Formula; Space group; Theory; Static relative permittivity
ZnBaLiKF6; F-43m, #216; r²SCAN; 11